First-principles data

Formula, Symmetry, Case, Theory, Result
VZr₃N₄, Cmmm, -, r²SCAN, net magnetic moment μ 0.0 μB per atom
Na₃CaLuSe₄, P4̄3m, -, PBEsol, average volume per atom 30 A^3/atom
HgZn, P4/mmm, -, PET-MAD-S 1.6 (machine-learned potential), ΔEf 0.2 eV atom⁻¹
D019 trititanium aluminide, -, "[0001], [11̄00] shear strain component = +1.2%", r2SCAN+rVV10, total energy per atom referenced to zero strain 0.499 meV per atom; shear stress 0.811 GPa